formula	space group	method	formation energy [eV per atom]
Sr2MgO2I2	C2/m	GGA-PBEsol	-2.34